DFT results

formula	case	theory	cell volume normalized per cation site [Å³]	axial ratio c/a	mean u parameter	net spin magnetization per simulation cell (FM initial moments) [Bohr magnetons]
wurtzite AlN containing 8.33 at.% iron relative to total cations	cell and ions relaxed to zero stress, single Al₄₄Fe₄N₄₈ SQS cell	r2SCAN+rVV10	20.96	1.602	0.3816	20